DFT results

Formula & Space group & Theory & Remark & Enthalpy of formation [eV per atom] \\
\hline
PdPtCo2Si2 & #115 & PBE & - & -0.48 \\
SrInCdSb2 & P3m1 & LAK & doubtful: it includes the strain energy of another functional's geometry & -0.50 \\
ordered Sn0.5Si0.5O2 & #4 & MACE-MPA-0 (machine-learned potential) & - & -2.23 \\
BiSb3S2Te4 & #8 & LDA & - & -0.20 \\